Computed values

| compound | case | theory | remark | result |
|---|---|---|---|---|
| amorphous HfO$_{2}$/amorphous InGa$_{3}$Zn$_{2}$O$_{8}$ heterostructure | O atom (bonded to 3 Ga at 1.93 to 2.04 Å; 3.7 Å from the defect's centre; 4.0 Å into the amorphous InGa3Zn2O8 from the other interface) at an O vacancy with added 2 H (charge +4; 6.2 Å into the amorphous InGa3Zn2O8 from the interface) in a stack | PBEsol ΔSCF on HSE06 geometries | atoms' shifts narrowly missed their lab check; one small model of the interface; includes a wider rearrangement of the stack; atoms move off their sites; the passivant doesn't stay bonded at the defect | O 1s CLS vs. the same atom with the defect absent 0.87 eV; O 1s core-level shift in the initial-state approximation, with respect to the same atom in the absence of the defect 1.05 eV; O 1s ΔBE, final-state part (with defect minus without, same atom) -0.18 eV |
| hydroxylated α-Al$_{2}$O$_{3}$(0001) termination with 15.3 μ-OH/nm² | O atom (in C4H10AlO2; bonded to C and Al; one of 2 alike) of the adsorbed product of the step O-AlMe(OiPr)* + H2O2 → O-Al(OMe)(OiPr)* + H2O (earlier: AlMe2(OiPr) monomer binds at O-H and loses Me as CH4), coverage 0.73 per nm² | HSE06 ΔSCF on r2SCAN+rVV10 geometries | not checked against measurements; the product may have lower forms | O 1s core-level shift with respect to O bound to C and Al in gaseous dimethylaluminum isopropoxide -1.79 eV |
| InGaZnO$_{4}$ in a low-density amorphous state at 5.24 g/cm³ | O atom (of those within 4 Å) whose 1s level changes most at an O vacancy (charge +2) | LAK ΔSCF on r2SCAN geometries | not checked against measurements; a learned potential made the glass; without the cell's charged background, about 0.2 eV higher per unit of positive charge; some sites aren't minima in HSE06; most sites include a lasting rearrangement of the glass | O 1s BE shift vs. the defect-free film's O mean (average of 35 sites) 0.36 eV; O 1s binding energy minus its mean over O atoms in the defect-free film, lowest of 35 sites -1.02 eV; ΔBE(O 1s) relative to the O mean in the defect-free film (max of 35 sites) 1.34 eV; mean O 1s binding-energy shift of the 3 sites coordinated by 2 In and 1 Ga, referenced to the mean for O in the defect-free film 0.74 eV |
| GaN (gallium nitride) | $\mathrm{O_{N}}$-$\mathrm{Sc_{Ga}}$ pair, charge +1, atom: O with 3 Ga at 2.01 to 2.03 Å and 1 Sc at 2.08 Å, part of the defect | r2SCAN ΔSCF | such values missed their lab check | O 1s core-level shift with respect to O_N in the +1 charge state -0.08 eV; O 1s BE shift due to initial-state effects, relative to the O-on-N defect at q = +1 -0.21 eV; core-hole screening contribution to the O 1s binding-energy shift with respect to substitutional O_N with charge +1 0.13 eV |